At the r2SCAN level, Na<sub>3</sub>LiTcO<sub>5</sub> in P-1 shows a nearest neighbours (Tc–O) of 1.84 Å, a nearest neighbours (Li–O) of 1.99 Å and a nearest neighbours (Na–O) of 2.23 Å.

According to r2SCAN, Cu<sub>4</sub>P in I-42m has a nearest neighbours (Cu–P) of 2.28 Å.

According to r2SCAN, Sr<sub>3</sub>Ag<sub>4</sub>Sn<sub>4</sub> in Immm has a nearest neighbours (Sn–Sn) of 2.83 Å, a nearest neighbours (Ag–Sn) of 2.84 Å and a nearest neighbours (Sr–Sn) of 3.38 Å.

According to r2SCAN+rVV10, K2Cd2SeS2 in C2/m has a nearest neighbours (Cd–S) of 2.57 Å, a nearest neighbours (Cd–Se) of 2.57 Å and a nearest neighbours (K–Se) of 3.21 Å.

According to r2SCAN, YMg<sub>4</sub>Pd<sub>2</sub> in P4<sub>2</sub>/mnm has a nearest neighbours (Mg–Pd) of 2.68 Å and a nearest neighbours (Y–Pd) of 2.98 Å.

At the r2SCAN+rVV10 level, Fr<sub>2</sub>NaAcI<sub>6</sub> in Fm-3m shows a nearest neighbours (Na–I) of 3.06 Å, a nearest neighbours (Ac–I) of 3.21 Å and a nearest neighbours (Fr–I) of 4.43 Å.

According to r2SCAN, YSiO<sub>2</sub>N in Cmcm has a nearest neighbours (Si–O) of 1.64 Å, a nearest neighbours (Si–N) of 1.69 Å and a nearest neighbours (Y–O) of 2.24 Å.

At the r2SCAN level, orthorhombic cesium perrhenate shows a nearest neighbours (Re–O) of 1.73 Å and a nearest neighbours (Cs–O) of 3.11 Å.

According to r2SCAN, Bi<sub>2</sub>Cu<sub>3</sub>O<sub>8</sub> in P2<sub>1</sub>/c has a nearest neighbours (Cu–O) of 1.82 Å and a nearest neighbours (Bi–O) of 2.19 Å.

According to r2SCAN+U, Rb<sub>2</sub>WF<sub>7</sub> in C2/c has a nearest neighbours (W–F) of 1.92 Å and a nearest neighbours (Rb–F) of 2.73 Å.

At the r2SCAN level, Ni<sub>2</sub>SiP in Pbca shows a nearest neighbours (Ni–P) of 2.22 Å and a nearest neighbours (Ni–Si) of 2.29 Å.

At the r2SCAN+rVV10 level, PtF5 in P21/c shows a nearest neighbours (Pt–F) of 1.84 Å.

According to r2SCAN, Zr<sub>2</sub>Rh<sub>3</sub>In<sub>2</sub> in R-3m has a nearest neighbours (Zr–Rh) of 2.68 Å and a nearest neighbours (Rh–In) of 2.76 Å.

At the r2SCAN+rVV10 level, La3SnTe2 in Immm shows a nearest neighbours (La–Sn) of 3.21 Å and a nearest neighbours (La–Te) of 3.25 Å.

At the r2SCAN level, Sc<sub>4</sub>Ni<sub>2</sub>PtAu in R-3m shows a nearest neighbours (Sc–Ni) of 2.72 Å, a nearest neighbours (Sc–Pt) of 2.77 Å and a nearest neighbours (Sc–Au) of 2.83 Å.

According to r2SCAN+rVV10, KLuPo2 in R-3m has a nearest neighbours (Lu–Po) of 3.12 Å and a nearest neighbours (K–Po) of 3.53 Å.